Calculated properties

formula; space group; functional; ε_inf specified in the AMSET settings
ordered Mg0.25Zn0.75Te; No. 121; perturbation theory (r2SCAN); 7.0
CuPt-ordered Ga0.5Al0.5As; No. 160; perturbation theory (r2SCAN); 9.8